DFT results

Calculations on SrCaGa2Si2 (P6_3/mmc) with DFT (r2SCAN) yield a 4d-projected local density of states at the Fermi level per eV per strontium atom of 0.53, a 3d-projected local density of states at the Fermi level per eV per calcium atom of 0.46, a 4s-projected local density of states at the Fermi level per eV per gallium atom of 0.028, a 4p-projected local density of states at the Fermi level per eV per gallium atom of 0.24 and a 3p-projected local density of states at the Fermi level per eV per silicon atom of 0.18.

With DFT (r2SCAN), we obtain for CrPd9Zn2 (P4/mmm) a 3d-projected local density of states at the Fermi level per eV per chromium atom of 1.30, a 4d-projected local density of states at the Fermi level per eV per palladium atom of 1.08 and a 3d-projected local density of states at the Fermi level per eV per zinc atom of 0.009.

Calculations on Y5MgRu4 (P4/mmm) with DFT (r2SCAN) yield a 4d-projected local density of states at the Fermi level per eV per yttrium atom of 0.46 and a 4d-projected local density of states at the Fermi level per eV per ruthenium atom of 0.46.

Calculations on Y2Mg2In (R-3m) with DFT (r2SCAN) yield a 4d-projected local density of states at the Fermi level per eV per yttrium atom of 1.57, a 5s-projected local density of states at the Fermi level per eV per indium atom of 0.027 and a 5p-projected local density of states at the Fermi level per eV per indium atom of 0.52.